DFT results

| Compound | Method | Remark | Site-to-site standard deviation beside voids of the dissociated-minus-intact energy (two hydroxyls minus whole molecule) [eV] |
|---|---|---|---|
| one extra water molecule, undissociated or as two hydroxyl groups, in amorphous Ga-Zn oxide with Ga:Zn = 1:1 | HISS | a learned potential made the glass; not checked against measurements, and a related check on crystals missed | 0.38 |